NaMgAs (P4/nmm), (001) facet, 14.2 Å slab by LAK -> ionization potential 3.19 eV
cubic diamond (carbon), (111) facet, H-capped slab of thickness 4.1 Å by LDA -> ionization potential 4.32 eV
Be<sub>2</sub>YN<sub>2</sub>Br (P-6m2), (11-20) facet, 7.8 Å slab by r2SCAN (remark: doubtful: the cells may differ in a second way, such as a distortion that only some of them made, so their differences needn't come from the stated change) -> ionization potential 3.81 eV
Cd<sub>3</sub>F<sub>2</sub>Br<sub>4</sub> (I4/mmm), (100) facet, 8.1 Å slab by PBE+D4 -> ionization potential 7.33 eV
Ga<sub>2</sub>Te<sub>3</sub> (gallium(III) telluride) (Cc), (010) facet, 19.3 Å slab by PBE -> ionization potential 4.89 eV
ordered Ge<sub>0.5</sub>Si<sub>0.5</sub>O<sub>2</sub> (C222<sub>1</sub>), (110) facet, 15.2 Å slab by vdW-DF2 -> ionization potential 8.48 eV
Al<sub>2</sub>NP (P3m1), (11-20) facet, 5.2 Å slab by rSCAN -> ionization potential 5.62 eV
3C-silicon carbide, (110) facet, H-capped slab of thickness 15.5 Å by HSE06@PBE -> ionization potential 5.65 eV
ordered Sb<sub>2</sub>S<sub>1.5</sub>Se<sub>1.5</sub> (P2/m), 2D sheet, 3L by PBE+D3 -> ionization potential 5.21 eV
Zn<sub>3</sub>SSe<sub>2</sub> (P6<sub>3</sub>mc), (10-10) facet, 10.3 Å slab by PBE -> ionization potential 5.69 eV
BiSb<sub>3</sub>S<sub>3</sub>Te<sub>3</sub> (Cm), 2D sheet, 1-layer by PBE+D3(BJ) (remark: doubtful) -> ionization potential 5.22 eV
rock-salt GaN (Fm-3m), (001) surface, 8.4 Å film by r2SCAN -> ionization potential 4.79 eV [measured: GaN (P63mc): ionisation energy = 7.5 eV (p-type; sum of electron affinity and band gap)]
B2Te5 (I4/m), (100) surface, 16.0 Å film by HSE06 -> ionization potential 5.44 eV
β-germanium nitride, (0001) facet, 7.7 Å slab by HSE06@PBE -> ionization potential 6.80 eV
Si<sub>2</sub>CGe (Pmn2<sub>1</sub>), (100) facet, 10.1 Å slab by PBE -> ionization potential 4.85 eV
AlBN<sub>2</sub> (R3m), (11-20) facet, 4.3 Å slab by PBEsol -> ionization potential 4.83 eV
tetradymite-type Sb<sub>2</sub>SeTe<sub>2</sub> (R-3m), 2D sheet, 1-layer by HSEsol -> ionization potential 5.23 eV
MgZnO2 (R-3m), (10-10) surface, 3.5 Å film by PBE -> ionization potential 5.48 eV
BiSbSe<sub>2</sub>Te (R3m), 2D sheet, 1-layer by PBE+D3(BJ) -> ionization potential 5.56 eV
ordered Hf<sub>0.4</sub>Zr<sub>0.6</sub>S<sub>2</sub> (C2/m), 2D sheet, 1-layer by r2SCAN -> ionization potential 6.75 eV
chalcostibite CuSbS2 (Pnma), (100) surface, 12.0 Å film by PBEsol -> ionization potential 5.10 eV [measured: CuSbS2 (Pnma): ionisation energy = 4.98 eV (surface cleaned in vacuo, no thermal treatment, Sb- and S-rich surface, XPS)]
ordered GaP<sub>0.5</sub>As<sub>0.5</sub> (Pmn2<sub>1</sub>), (100) facet, 7.9 Å slab by revPBE+D3(BJ) -> ionization potential 5.28 eV
HfSe2, sheet by LDA -> ionization potential 5.89 eV
WSTe (R3m), sheet, 1 layer by PBE (remark: doubtful) -> ionization potential 5.77 eV